With r2SCAN, we obtain for monoclinic Ca3AuZn3 (space group C2/m, monoclinic) a CIELAB lightness L* of 84, a CIELAB red-green coordinate a* of 3, a b* (CIELAB color) of 4 and a CIELAB chroma C* of 5.

With r2SCAN, we obtain for monoclinic CeNbO4I (space group C2/m, monoclinic) a total magnetic moment per atom of 0.06 μB per atom.

Calculations on tetragonal Mg5RhPd4 (space group P4/mmm, tetragonal) with r2SCAN yield a nearest-neighbour Mg–Rh distance of 2.68 Å and a nearest-neighbour Mg–Pd distance of 2.71 Å.

Calculations on tetragonal CdTh2N2Se2 (space group P42/nmc, tetragonal) with r2SCAN yield an energy spacing of the two uppermost valence bands of 0.00 eV.

Calculations on tetragonal Np2O2IBr (space group P4mm, tetragonal) with r²SCAN+rVV10 yield a total magnetic moment per atom of 1.33 μB per atom.

With r2SCAN, we obtain for tetragonal EuIr4B4 (space group P42/n, tetragonal) a Eu-5d N(EF) per eV per Eu atom of 0.35, a Eu-4f N(EF) per eV per Eu atom of 1.70, an Ir-5d N(EF) per eV per Ir atom of 0.66 and a B-2p N(EF) per eV per B atom of 0.16.

Calculations on cubic Ta6InSb (space group Pm-3, cubic) with r2SCAN yield a zz component of the Ta electric-field-gradient tensor in its principal axis system of 7.09 ×10²¹ V/m², an EFG asymmetry parameter η at the Ta site of 0.32, a modulus of the tantalum nuclear quadrupole coupling e²Qq/h of 543 MHz, a highest zero-field quadrupole resonance frequency of the Ta nuclei of 115 MHz, a zz component of the In electric-field-gradient tensor in its principal axis system of 0.00 ×10²¹ V/m² and a zz component of the Sb electric-field-gradient tensor in its principal axis system of 0.00 ×10²¹ V/m².

With r2SCAN, we obtain for hexagonal YbCN3H3 (space group P63/m, hexagonal) a compression modulus of 41 GPa.

With r2SCAN, we obtain for orthorhombic Cr5Rh6Zn (space group Immm, orthorhombic) an atomic volume of 13.6 A^3/atom.

With r2SCAN, we obtain for hexagonal Ti4ZnSnC2 (space group P-6m2, hexagonal) an atomic volume of 14.3 A^3/atom.

With r2SCAN, we obtain for tetragonal TaPd5As (space group P4/mmm, tetragonal) a zz component of the Ta electric-field-gradient tensor in its principal axis system of 6.39 ×10²¹ V/m², an EFG asymmetry parameter η at the Ta site of 0.00, a modulus of the tantalum nuclear quadrupole coupling e²Qq/h of 490 MHz, a highest zero-field quadrupole resonance frequency of the Ta nuclei of 105 MHz, a zz component of the As electric-field-gradient tensor in its principal axis system of 9.09 ×10²¹ V/m² and an EFG asymmetry parameter η at the As site of 0.00.

Calculations on orthorhombic CsZnMoF6 (space group Imma, orthorhombic) with r²SCAN+U yield an effective mass of holes in the b direction of 1.5 mₑ and a hole effective mass along a of 21 mₑ.

With r²SCAN+rVV10, we obtain for monoclinic CsPdTe (space group C2/m, monoclinic) a zz component of the Cs electric-field-gradient tensor in its principal axis system of -4.90 ×10²¹ V/m², an EFG asymmetry parameter η at the Cs site of 0.04, a modulus of the cesium nuclear quadrupole coupling e²Qq/h of 0.407 MHz, a highest zero-field quadrupole resonance frequency of the Cs nuclei of 0.087 MHz, a zz component of the Pd electric-field-gradient tensor in its principal axis system of 4.60 ×10²¹ V/m² and an EFG asymmetry parameter η at the Pd site of 0.88.

Calculations on orthorhombic K2BeTe2 (space group Ibam, orthorhombic) with r²SCAN+rVV10 yield a compression modulus of 22 GPa.

Calculations on Ca3Cu3(AsO4)4 (space group P21/c) with r2SCAN yield an effective mass of holes in the b direction of 3.0 mₑ and a hole effective mass along a of 28 mₑ.

With r2SCAN, we obtain for monoclinic K5BiO5 (space group C2, monoclinic) an average net Bader charge per K atom of 0.82 e, an average net Bader charge per Bi atom of 2.34 e and an average net Bader charge per O atom of -1.28 e.